DFT results

A sheet of Ga2TeSe (Cm) (2 layers) was studied in HSE06@PBE (remark: doubtful), where its electron affinity (EA) equals 3.8 eV.
The (110) facet of TiZrCN (P4/mmm, #123) (thickness t = 9.0 Å) was studied in DFT (LDA) (remark: doubtful: it includes the strain energy of another functional's geometry), where its γ_surf equals 1.5 J/m^2.
Ga substituting for W (site 1 of 4) in W4SSe7 (P3m1) (1 in 12) was studied in PBE+D3(BJ) (remark: doubtful), where its total magnetization of the cell equals 0.052 μ_B and its largest atomic spin magnetic moment equals 0.011 μ_B.
A substitutional In impurity at the Sn site in AgCu2Sn (P-6m2, #187) (site fraction 1/8) was studied in DFT (r2SCAN), where its substitutional energy equals -0.1 eV.
A substitutional Sb impurity at the Se site in cubic PdSe2 (site fraction 1/16) was studied in DFT (PBE), where its D(E) averaged from about 0.4 eV below to about 0.4 eV above EF equals 0.559 states/eV per atom.
A neutral vacant Pt site (site 1 of 2) in CoPt2Ni (P2/m, #10) (32-atom simulation cell) was studied in DFT (r2SCAN), where its D(E) averaged from about 0.4 eV below to about 0.4 eV above EF equals 0.887 states/eV per atom, its spin polarization near the Fermi level equals -61.13 %, its total magnetization of the cell equals 29.56 μ_B and its largest atomic spin magnetic moment equals 2.221 μ_B.
Cd2Br3Cl (Fmm2) was studied in PBE+D3(BJ), where its formation energy equals -1.0 eV atom⁻¹.
Within DFT (PBEsol), TiVSi4 (F222, #22) is found to have a D(E) averaged from about 0.2 eV below to about 0.2 eV above EF of 0.330 states/eV per atom.